Calculated properties

hexagonal Mg2HfCrC2N2 (P63/mmc) was studied in r2SCAN, where its formation enthalpy equals -0.7 eV atom⁻¹.
monoclinic Zn3MoO6 (P2) was studied in r2SCAN, where its average volume per atom equals 11 A^3/atom.
ScTa6Ge (P4/nmm) was studied in r2SCAN (remark: the magnetic order is undecided), where its largest atom-resolved magnetic moment equals 0.33 Bohr magnetons, its volume magnetization μ_0M equals 0.00 T, its magnitude of the spin polarization at the Fermi level equals 0.00 % and its energy gain of the FM state over the most stable alternative spin configuration equals 0.0 meV per magnetic atom.
monoclinic CuIrO2 (Cm) (non-spin-polarized) was studied in r2SCAN, where its average volume per atom equals 11 A^3/atom.
Within r2SCAN, tetragonal LiMgNbO4 (P4122) is found to have an average volume per atom of 11 A^3/atom.
Within r2SCAN, hexagonal MoRe4C3 (0001) (P-6m2) is found to have a surface formation energy of 3.7 J/m2.
Within r²SCAN+rVV10, Ga2Se (P-3m1) is found to have a formation enthalpy of -0.2 eV atom⁻¹.
Na3Zr2ClO6 (Cm) was studied in r2SCAN, where its computed smallest direct gap equals 3.42 eV.